Simulation summary

r²SCAN predicts that ThSnF6 (space group No. 143) has a ρ of 5.63 g/cm3, a formation energy ΔE_cp relative to the most competing phases of 47 meV per atom and a cohesive energy of 5.44 eV atom⁻¹.

GGA-PBE gives Sc2HfCo2 (space group No. 139) a ρ of 7.23 g/cm3, a formation energy ΔE_cp relative to the most competing phases of 33 meV per atom, a cohesive energy of 5.24 eV atom⁻¹ and an electronic density of states at the Fermi level N(E_F) of 0.59 per eV per atom.

vdW-DF3-opt2 predicts that LiCuPO4 (space group No. 82) has a ρ of 3.40 g/cm3 and a formation energy ΔE_cp relative to the most competing phases of 40 meV per atom.

r²SCAN predicts that CsNbF6 (space group R-3) has a ρ of 3.90 g/cm3 and a cohesive energy of 4.98 eV atom⁻¹.

r²SCAN+rVV10 gives Zn2Be4V3N9 (space group No. 1) a ρ of 4.34 g/cm3 and a cohesive energy of 5.21 eV atom⁻¹.

GGA-PBE predicts that tetragonal LaOCl has a ρ of 5.29 g/cm3, a formation energy ΔE_cp relative to the most competing phases of -179 meV per atom and a cohesive energy of 6.10 eV atom⁻¹. Measurements on it find a density of 5.41 g/cm³ (PbFCl type, X-ray density from lattice constants, X-ray diffraction).

r²SCAN+D4 gives Zn2MoO4 (space group Imm2) a ρ of 6.33 g/cm3 and a formation energy ΔE_cp relative to the most competing phases of 68 meV per atom.

r²SCAN gives LuYOs6B4 (space group No. 191) a ρ of 15.17 g/cm3, a formation energy ΔE_cp relative to the most competing phases of 86 meV per atom, a cohesive energy of 7.20 eV atom⁻¹ and an electronic density of states at the Fermi level N(E_F) of 0.47 per eV per atom.

GGA-PBE predicts that Nb5Si3B (space group No. 193) has a ρ of 6.93 g/cm3, a formation energy ΔE_cp relative to the most competing phases of -19 meV per atom, a cohesive energy of 6.81 eV atom⁻¹ and an electronic density of states at the Fermi level N(E_F) of 0.50 per eV per atom.

r²SCAN gives MoCr2C2 (space group No. 63) a ρ of 7.21 g/cm3, a formation energy ΔE_cp relative to the most competing phases of 140 meV per atom, a cohesive energy of 5.49 eV atom⁻¹ and an electronic density of states at the Fermi level N(E_F) of 0.57 per eV per atom.

r²SCAN gives NaLa2RuO6 (space group P21/c) a ρ of 6.20 g/cm3, a formation energy ΔE_cp relative to the most competing phases of -39 meV per atom and a cohesive energy of 5.87 eV atom⁻¹.

r²SCAN predicts that AsCl5 (space group Pmmn) has a ρ of 2.33 g/cm3, a formation energy ΔE_cp relative to the most competing phases of 17 meV per atom and a cohesive energy of 2.14 eV atom⁻¹.